DFT results

| formula | space group | theory | V/N [Å³/atom] |
|---|---|---|---|
| Sc8As2Se5S | Immm | PET-OMAD-S (machine-learned potential) | 19 |
| CdPbSn2Be2Se6 | Pm, #6 | DFT (PBEsol) | 25 |
| ScInZnSe3 | P21/m | PET-OMat-S (machine-learned potential) | 26 |
| Fe2Ni10AsP | I4/mmm, #139 | DFT (r2SCAN) | 12 |
| Sr2TaNO3 | Cmcm, #63 | DFT (r2SCAN) | 15 |
| Zr2VC | P6_3/mmc, #194 | DFT (r2SCAN) | 17 |
| AgZnGa | I4mm | r2SCAN+rVV10 | 16 |
| CoPTe | Pbca, #61 | DFT (PBEsol) | 16 |
| ScHfCoCu | F-43m, #216 | DFT (PBEsol) | 16 |
| Rh3Sn | Fmmm | DFT (r2SCAN) | 15 |
| Zn4PS2Cl | I4/mmm, #139 | DFT (r2SCAN) | 17 |
| Sr4Rh2Au2CN | I4/mmm | hybrid DFT (HSE06) | 22 |
| Pb2CdTe3 | Immm, #71 | vdW-DF-C09 | 32 |
| InRhO3 | Pnma | MACE-MPA-0+D3(BJ) (machine-learned potential) | 11 |
| IrRh4Al5 | P4/mmm, #123 | DFT (r2SCAN) | 13 |
| CuAgIn2Sn2Se8 | Imm2 | DFT (r2SCAN) | 25 |
| LuScO3 (lutetium scandate) | Pnma, #62 | SevenNet-0 (machine-learned potential) | 12 |
| Hf2Ni2GaSb | I-42d, #122 | DFT (PBEsol) | 17 |
| BaSrCa2Te8 | P422, #89 | DFT (r2SCAN) | 34 |
| Ca2CuSb | I4/mmm, #139 | DFT (LDA) | 24 |
| La5SnTe4 | I4/m, #87 | MACE-MPA-0 (machine-learned potential) | 34 |
| TbPt2In | P63/mmc | DFT (r2SCAN) | 20 |
| In4AlP5 | I-4m2 | DFT (PBEsol) | 24 |
| W4Ru3Co | Fmmm, #69 | DFT (PBEsol) | 14 |